First-principles data

| Crystal | Symmetry | Method | Average volume per atom [Å3/atom] |
|---|---|---|---|
| La₂NiCuSb₄ | No. 115 | PBEsol | 23.8 |